{"compound": "interstitial O at the coincidence interface of Al-terminated θ-CuAl2(001) with two sheets of graphene", "system": "one solute atom per 1.08 nm², matched at 3:20 surface cells, rotated by 15°, graphene strained by 3.5% and -0.4%", "method": "r²SCAN+rVV10", "remark": "not checked against measurements; an idealized interface, with no sites tried inside the graphene", "free-surface segregation energy (interstitial, bulk CuAl2 reference, solute on the CuAl2 fracture face, negative = binding) [eV]": -0.57}
{"compound": "interstitial N at the coincidence interface of Al-terminated θ-CuAl2(001) with O-terminated α-quartz SiO2(0001)", "system": "one solute atom per 1.08 nm², matched at 3:5 surface cells, rotated by 15°, SiO2 strained by 3.5% and -0.4%", "method": "DFT-r2SCAN", "remark": "not checked against measurements; an idealized interface, with no sites tried inside the SiO2; the partner has distorted; the conductor would break within itself first; the fracture surfaces are metastable; the bare oxygen-rich face may have a lower form", "free-surface segregation energy (interstitial, bulk CuAl2 reference, solute on the CuAl2 fracture face, negative = binding) [eV]": -0.14}
{"compound": "interstitial N at the metastable form of the coincidence interface of Al-terminated θ-CuAl2(001) with N-terminated WC-type TaN(0001)", "system": "one solute atom per 1.08 nm², matched at 3:15 surface cells, rotated by 15°, TaN strained by 0.1% and -3.7%", "method": "DFT-r2SCAN", "remark": "not checked against measurements; an idealized interface, with no sites tried inside the TaN; the clean interface may be only metastable; a lower structure may exist; the fracture surfaces are metastable; the conductor would break within itself first", "free-surface segregation energy (interstitial, bulk CuAl2 reference, solute on the CuAl2 fracture face, negative = binding) [eV]": -0.26}
{"compound": "interstitial C at the coincidence interface of Al-terminated θ-CuAl2(001) with TiN(001)", "system": "one solute atom per 0.72 nm², matched at 1:4 surface cells, rotated by 0°, TiN strained by 0.3% and 0.3%", "method": "DFT-r2SCAN", "remark": "not checked against measurements; an idealized interface, with no sites tried inside the TiN", "E_seg^FS, interstitial solute from bulk CuAl2 to the TiN fracture surface (negative = bound) [eV]": 1.00}